{"formula": "Hf2Ti3C4", "sg": "C2/m", "xc": "r²SCAN", "average atomic basin volume of hafnium from Bader analysis [Å3]": 15.1, "average atomic basin volume of titanium from Bader analysis [Å3]": 8.8, "average atomic basin volume of carbon from Bader analysis [Å3]": 13.4}
{"formula": "SrMg2Zn2Si2", "sg": "R-3m", "xc": "r²SCAN", "average atomic basin volume of strontium from Bader analysis [Å3]": 20.3, "average atomic basin volume of magnesium from Bader analysis [Å3]": 6.5, "average atomic basin volume of zinc from Bader analysis [Å3]": 21.4, "average atomic basin volume of silicon from Bader analysis [Å3]": 31.8}
{"formula": "HfZrTiPd4As4", "sg": "Pm", "xc": "r²SCAN", "average atomic basin volume of hafnium from Bader analysis [Å3]": 13.6, "average atomic basin volume of zirconium from Bader analysis [Å3]": 13.9, "average atomic basin volume of titanium from Bader analysis [Å3]": 11.0, "average atomic basin volume of palladium from Bader analysis [Å3]": 18.2, "average atomic basin volume of arsenic from Bader analysis [Å3]": 20.9}
{"formula": "LaSc2O2N", "sg": "P-3m1", "xc": "r²SCAN", "average atomic basin volume of lanthanum from Bader analysis [Å3]": 20.4, "average atomic basin volume of scandium from Bader analysis [Å3]": 8.9, "average atomic basin volume of oxygen from Bader analysis [Å3]": 12.4, "average atomic basin volume of nitrogen from Bader analysis [Å3]": 14.4}
{"formula": "C6H6O4", "sg": "P2_1/m", "xc": "r2SCAN+rVV10", "average atomic basin volume of carbon from Bader analysis [Å3]": 7.3, "average atomic basin volume of hydrogen from Bader analysis [Å3]": 6.0, "average atomic basin volume of oxygen from Bader analysis [Å3]": 15.5}
{"formula": "AuSb2Te", "sg": "R-3m", "xc": "r2SCAN+rVV10", "average atomic basin volume of gold from Bader analysis [Å3]": 24.2, "average atomic basin volume of antimony from Bader analysis [Å3]": 24.4, "average atomic basin volume of tellurium from Bader analysis [Å3]": 32.0}
{"formula": "Sr6ZnIn3", "sg": "P2_1/m", "xc": "r²SCAN", "average atomic basin volume of strontium from Bader analysis [Å3]": 24.7, "average atomic basin volume of zinc from Bader analysis [Å3]": 49.3, "average atomic basin volume of indium from Bader analysis [Å3]": 52.1}
{"formula": "Mg2HfZr2", "sg": "I4/mmm", "xc": "r²SCAN", "average atomic basin volume of magnesium from Bader analysis [Å3]": 16.3, "average atomic basin volume of hafnium from Bader analysis [Å3]": 22.2, "average atomic basin volume of zirconium from Bader analysis [Å3]": 29.3}
{"formula": "HfNb2In", "sg": "P4/mmm", "xc": "r²SCAN", "average atomic basin volume of hafnium from Bader analysis [Å3]": 16.3, "average atomic basin volume of niobium from Bader analysis [Å3]": 19.7, "average atomic basin volume of indium from Bader analysis [Å3]": 22.6}
{"formula": "TaMnRhGa", "sg": "F-43m", "xc": "r²SCAN", "average atomic basin volume of tantalum from Bader analysis [Å3]": 13.2, "average atomic basin volume of manganese from Bader analysis [Å3]": 12.4, "average atomic basin volume of rhodium from Bader analysis [Å3]": 17.6, "average atomic basin volume of gallium from Bader analysis [Å3]": 12.3}
{"formula": "CsZnPS4", "sg": "P2_1/m", "xc": "r2SCAN+rVV10", "average atomic basin volume of cesium from Bader analysis [Å3]": 37.2, "average atomic basin volume of zinc from Bader analysis [Å3]": 13.8, "average atomic basin volume of phosphorus from Bader analysis [Å3]": 10.2, "average atomic basin volume of sulfur from Bader analysis [Å3]": 31.4}
{"formula": "Ta2NbMo8", "sg": "C2/m", "xc": "r²SCAN", "average atomic basin volume of tantalum from Bader analysis [Å3]": 15.6, "average atomic basin volume of niobium from Bader analysis [Å3]": 14.5, "average atomic basin volume of molybdenum from Bader analysis [Å3]": 16.6}